Simulation summary

BEEF-vdW run on (11-20)-oriented ScPo surface in P6_3/mmc, 8.0 Å thick layer finished: calculated band gap = 0.00 eV